First-principles data

Crystal & Case & Theory & Remark & Result \\
\hline
BaMg$_2$As$_2$(0001) (P-3m1) grown on MgSiAs$_2$(100) (I-42d) & - & r2SCAN+rVV10 & - & W$_{sep}$ 1.24 J/m2; shortest interatomic distance across the interface 2.28 Å; dipole potential step across the interface -1.05 eV \\
hydrogen at an interfacial interstitial position in the NiSi(100)/Si(111) contact & 0.65×10¹⁴ atoms/cm² & DFT (r2SCAN) & the contact is strongly strained; an idealized interface; this method failed its lab check & interfacial segregation energy (Si bulk reference) -1.28 eV; E$_{seg}$ (relative to bulk NiSi) -0.54 eV \\